r2SCAN+rVV10 run on O vacancy near the HfO2/SiO2/Si0.75Ge0.25(001) interface (Si0.75Ge0.25 strained to Si), 1.2 Å into the amorphous SiO2 from interface 1, the upper (001) face of Si0.75Ge0.25 against SiO2, total charge 0, reaction: Si-Si + HF → Si-F + H-Si (remark: one path at one site in one model; may include a change elsewhere in the stack; not checked against measurements) finished: initial-state energy on the reaction path, measured from the bare neutral site and isolated HF = -0.45 eV, TS energy referenced to the separated reactants, neutral site and gas-phase HF = 0.48 eV, final-state energy relative to the isolated neutral site and gas-phase HF = -2.73 eV
HISS run on a regular Si-O bond near the interface of nitrided SiO2 on Si(001), 0.9 Å into the amorphous SiO2 from interface 1, total charge 0, reaction: among the atoms of Si-O + HF, a step that breaks F-H and forms Si-F and O-H (remark: one path at one site in one model; not checked against measurements) finished: initial-state energy on the reaction path, measured from the bare neutral site and isolated HF = -0.17 eV, final-state energy relative to the isolated neutral site and gas-phase HF = 0.95 eV
HSE run on a regular Si-O bond near the interface of SiO2 on Si0.5Ge0.5(001) strained to Si, 0.6 Å into the Si0.5Ge0.5 from interface 1, total charge 0, reaction: Si-O + HF → Si-F + H-O (remark: one path at one site in one model; not checked against measurements) finished: initial-state energy on the reaction path, measured from the bare neutral site and isolated HF = 0.24 eV, TS energy referenced to the separated reactants, neutral site and gas-phase HF = 1.24 eV, final-state energy relative to the isolated neutral site and gas-phase HF = 0.76 eV